Calculations on xenon difluoride (XeF2) (space group Fm-3m) with r2SCAN+D3(BJ) (remark: doubtful: a missing or small moment may come from starting with too little spin, or none) yield a density of states within about 0.2 eV of the Fermi energy of 2.127 states/eV per atom, a mean carrier speed at the Fermi energy of 1.654 10⁵ m/s and an energy relative to the I4/mmm phase of 891.3 meV per atom.
Calculations on Sn2MnTe4 (space group C2/m) (↑↑↓ spin order) with HSE06 yield a net magnetic moment μ of 0.2 Bohr magnetons per atom.